Calculations on Mo2ZnC in R-3m with GGA-PBEsol yield a near-Fermi-level density of states (DOS, window half-width ≈ 0.2 eV) of 0.731 states/eV per atom, an average v_F of 3.665 10⁵ m/s, a Voigt–Reuss–Hill shear modulus of 80.02 GPa, a Young's modulus E in the Hill approximation of 210.4 GPa, an elastic modulus C11 of 335.7 GPa and an elastic modulus C12 of 74.99 GPa.
Calculations on KPN2 in Fd-3m with r²SCAN yield an effective mass of electrons of 0.48 m0.
With HSE, we obtain for Li2MgBr4 in Cmmm (-0.8% axial strain in the [010] direction) a calculated electronic band gap of 5.84 eV.
With r²SCAN, we obtain for NiLi2CuO4 in P2/m a net spin moment of 0.37 μB/atom.